GGA-PBEsol predicts that NiPtPb2 [P-3m1, #164] has a volume of 20.1 Å³/atom.
GGA-PBEsol gives FrTl2NbSe2S2 [Fmm2] a longitudinal speed of sound in a polycrystal of 2.241 km/s, a transverse speed of sound in a polycrystal of 1.089 km/s and an elastic Debye temperature of 115.3 K.
HSE06 predicts that Mo4AlSnC2 [P-6m2, #187] (constrained to the Nb4AlSnC2 lattice) has a density of states within about 0.2 eV of the Fermi level of 0.568 states/eV per atom.
GGA-PBEsol predicts that TaMoAuPt [Pmmm, #47] (constrained to the TaMoRhPt lattice) has a lowest optical phonon at the zone centre (negative if imaginary) of 108.0 cm⁻¹.
rVV10 predicts that h-boron nitride (-0.75% strain applied along the [1-100] axis) has a lowest optical phonon at the zone centre (negative if imaginary) of 46.11 cm⁻¹.
MACE-MPA-0 (machine-learned potential) gives MgMnNi4Au2N2 [I4/mmm, #139] (-3% equibiaxial strain in (100), other strain components zero) (remark: not the ground state; without LO-TO splitting) a highest zone-center phonon frequency of 618 cm-1.
GGA-PBEsol gives Au5AgGa [P4/mmm, #123] a phonon-limited resistivity at 300 K of 7.0 μΩ cm.
GGA-PBEsol gives Cs2GeP2 [Ibam, #72] (ε_biax = -1.2% in the (100) plane) a volume of 32.7 Å³/atom.
GGA-PBEsol gives Sr2ScBiO6 [I4/m] a volume of 13.7 Å³/atom.
r2SCANh gives InBi2O4Br [P4/mmm] a volume of 16.7 Å³/atom.
PET-OMAD-S (machine-learned potential) gives SrCa2Au3 [P4/mmm] (remark: without LO-TO splitting) a highest zone-center phonon frequency of 197 cm-1.
LDA (VWN) predicts that Ag4Al [Immm] (at 15 GPa) has a density of states within about 0.2 eV of the Fermi level of 0.235 states/eV per atom.
rVV10 gives NbF4 (niobium tetrafluoride) [I4/mmm, #139] a density of states within about 0.4 eV of the Fermi level of 0.635 states/eV per atom and a highest zone-centre vibration of the computed cell of 617.0 cm⁻¹.
r²SCAN predicts that MoNi2Si3 [R3m, #160] has a volume of 13.6 Å³/atom.
GGA-PBEsol predicts that LiZnPSe4 [I-4, #82] has an elastic constant C13 of 22.70 GPa, an elastic constant C33 of 35.08 GPa, an elastic constant C44 of 16.99 GPa, a Poisson's ratio (Hill average) of 0.305, a longitudinal speed of sound in a polycrystal of 3.182 km/s and a transverse speed of sound in a polycrystal of 1.684 km/s.
HSE06+D3(BJ) predicts that InGeTe3 [R-3] has a formation energy of -0.24 eV/atom.